## rhombohedral Bi in R-3m
PBE+D3(BJ) results
remark: doubtful: it includes the strain energy of another functional's geometry
energy relative to the Pm-3m structure: -35.81 meV/atom

## Ru9Rh in P-6m2, -3% biaxial strain in the (0001) plane
GFN1-xTB (tight binding) results
energy relative to the unstrained cell: 42.05 meV/atom
mean in-plane stress, positive in tension: -17.18 GPa

## trigonal YGe₂SbTe₅ in P3m1, +0.8% uniaxial strain along [0001]
DFT (r2SCAN) results
theoretical band gap: 0.53 eV

## hexagonal LuCuSn in P6₃mc, +1.6% biaxial strain in the (10-10) plane
vdW-DF-C09 results
theoretical band gap: 0.00 eV

## rhombohedral NaHF₂ in R-3m
r²SCAN+D4 results
formation energy: -2.42 eV per atom
observed: formation enthalpy -920.27 kJ/mol (298 K)

## CaMn2Zn3 in P6/mmm
DFT (PBE) results
net magnetic moment: 0.00 μB per atom

## SnSb2Te4, sheet
DFT (r2SCAN) results
electron affinity: 4.12 eV

## HfZr3O8 in P-4m2, -3% uniaxial strain along [001]
RPBE results
theoretical band gap: 3.87 eV